formula & space group & theory & average volume per atom [Å3/atom] \\
\hline
RhAg3Cu4 & Pmm2 & DFT (PBEsol) & 13.7 \\
tetragonal LiHfRh$_{4}$Zn$_{2}$ & P4/mmm & DFT (PBEsol) & 14.0 \\